Simulation summary

ordered Zr0.25Ti0.75O2 [C222, No. 21], neutral oxygen monovacancy (V_O) (site 3 of 3), 36-atom cell, chemical potentials of the pure elements; DFT-PBE; defect formation enthalpy ΔH_f 4.53 eV
Ti2Ni2AlSb [R3m, No. 160], neutral nickel on the titanium site (Ni_Ti) (site 2 of 2), supercell size: 24 atoms; DFT-PBEsol; average outward relaxation of the first-neighbor shell around the defect -0.011 Å; maximum change in position of a host atom 0.065 Å
YGaO3 [R32], neutral O vacancy (next to 2 Ga and 2 Y), 40-atom cell, from the pure elements; DFT-PBEsol; defect formation enthalpy ΔH_f 5.54 eV
Ga4Al2N3As3 [P3m1], In substituting for Ga (site 3 of 4), 1 in 12; DFT (LDA); D(E) averaged from about 0.4 eV below to about 0.4 eV above E_F 0.091 states/eV per atom
alpha-PbO2-type GeO2 [Pbcn], (010) surface, 13.5 Å film; PBE0@PBE; CBM depth below vacuum 5.85 eV
Ta2O5 [Cmmm], (010) surface, 6.5 Å film; vdW-DF-cx; CBM depth below vacuum 3.71 eV; vs expt.: Ta2O5 (phase not stated): electron affinity 3.3 eV
NbWS3Se [P3m1, No. 156], substitutional arsenic on the sulfur site (As_S) (site 3 of 3), x_As = 16.7%; DFT-r2SCAN (remark: doubtful); D(E) averaged from about 0.4 eV below to about 0.4 eV above E_F 0.561 states/eV per atom
half-Heusler MgNiBi [F-43m], (110) surface, 11.1 Å film; DFT-PBE; D(E) averaged from about 0.2 eV below to about 0.2 eV above E_F 0.487 states/eV per atom